First-principles data

We ran MS-PBEl on tetragonal Ag1 Pt6 W1 (#123) and found that its density of electronic states g(E) within roughly 0.4 eV on either side of the Fermi level is 0.685 states/eV per atom.
We ran PBEsol on a neutral O vacancy defect (Vac_O) in tetragonal Ca1 In1 La2 O1 (#123) (30-atom supercell) and found that its density of electronic states g(E) within roughly 0.4 eV on either side of the Fermi level is 0.688 states/eV per atom.
We ran LAK on a Ba dopant on a Mg site (Ba_Mg) in cubic Mg1 Rh2 (#227) (1/8 substitution) and found that its density of electronic states g(E) within roughly 0.4 eV on either side of the Fermi level is 0.831 states/eV per atom.
When a neutral Pt vacancy defect (Vac_Pt) (next to 1 Mn and 11 Pt) in tetragonal Mn1 Pt8 (#139) (27-atom supercell) is calculated with PBEsol, the density of electronic states g(E) within roughly 0.4 eV on either side of the Fermi level is 1.169 states/eV per atom, the spin polarisation near the Fermi level is 23.20 % and the largest atomic spin magnetic moment is 3.635 Bohr magnetons.